| Compound | Symmetry | Case | Functional | Remark | Result |
|---|---|---|---|---|---|
| Hf2Se3 | P21/m | - | DFT-LDA | - | density of states within about 0.2 eV of the Fermi level 0.315 states/eV per atom |
| hexagonal tantalum diselenide | P6̄m2 | 2D sheet, 2 layers thick | r2SCAN+D3(BJ) | - | density of states within about 0.2 eV of the Fermi level 0.775 states/eV per atom |
| Sc3Ir2Cu | P4/mmm | (110) surface, 6.7 Å film | HSE06 hybrid DFT | - | density of states within about 0.2 eV of the Fermi level 0.493 states/eV per atom |
| hexagonal manganese monogermanide(101̄0) surface | P6/mmm | 11.6 Å thick film | HSE06 hybrid DFT | - | density of states within about 0.2 eV of the Fermi level 0.364 states/eV per atom; spin polarisation near the Fermi level -11.37 %; largest spin moment on one atom 3.603 μB |
| monoclinic N₃O₂Zr₈(110) surface | C2/m | 11.0 Å thick film | r2SCAN meta-GGA | - | density of states within about 0.2 eV of the Fermi level 0.586 states/eV per atom |
| tetragonal MoCoNi₂Si₅ (molybdenum cobalt nickel silicide) | I4̄m2 | - | HSE06 hybrid DFT | - | density of states within about 0.2 eV of the Fermi level 0.270 states/eV per atom |
| tetragonal intermetallic Sc₃Co₂Pd(110) surface | P4/mmm | 6.7 Å thick film | BEEF-vdW | doubtful | density of states within about 0.2 eV of the Fermi level 0.812 states/eV per atom |
| RhCu5 | P4/mmm | - | vdW-DF-cx | - | density of states within about 0.2 eV of the Fermi level 0.667 states/eV per atom |
| NbPd8 | I4/mmm | (100) surface, 16.5 Å film | TM | - | density of states within about 0.2 eV of the Fermi level 0.942 states/eV per atom |
| monoclinic RbO₈ (rubidium oxide) | C2/m | (100) facet, 10.5 Å thick film | HSE06 hybrid DFT | - | density of states within about 0.2 eV of the Fermi level 0.195 states/eV per atom |
| Bi3Sb2Te2 | C2/m | (100) surface, 21.6 Å film | MVS | - | density of states within about 0.2 eV of the Fermi level 0.233 states/eV per atom |
| hexagonal intermetallic La₃Au₂Ag₃(101̄0) surface | P6̄2m | 12.9 Å thick film | r2SCAN meta-GGA | doubtful | density of states within about 0.2 eV of the Fermi level 0.868 states/eV per atom |
| trigonal Co₂Ga₂Ge (cobalt gallium germanide) | P3̄m1 | (101̄0) facet, 3.4 Å thick film | HSE06 hybrid DFT | - | density of states within about 0.2 eV of the Fermi level 0.424 states/eV per atom |
| hexagonal intermetallic Sc₆ZnBi₂(101̄0) surface | P6̄2m | 20.2 Å thick film | r2SCAN+D3(BJ)-ATM+SOC | - | density of states within about 0.2 eV of the Fermi level 1.309 states/eV per atom |
| tetragonal ordered Sr₀.₅Ca₀.₅Si₂(100) surface | I4̄m2 | 4.3 Å thick film | GGA-PBEsol | - | density of states within about 0.2 eV of the Fermi level 0.624 states/eV per atom |
| monoclinic C₂N₂Ti₃V(010) surface | C2/m | 4.5 Å thick film | DFT-LDA | doubtful: the average over energy may be far from the value at the Fermi level itself, and can even change the other way | density of states within about 0.2 eV of the Fermi level 0.484 states/eV per atom |